Calculated properties

| formula | symmetry | system | functional | remark | pair interaction energy (negative = attractive) [eV] |
|---|---|---|---|---|---|
| Te$_{8}$I | C2 | pair in the far arrangement | MS2 | doubtful: it includes the strain energy of another functional's geometry | -0.177 |
| Zn$_{9}$Te$_{8}$Cl | Cm | middle dopant pair | MACE-MPA-0 (machine-learned potential) | - | 0.301 |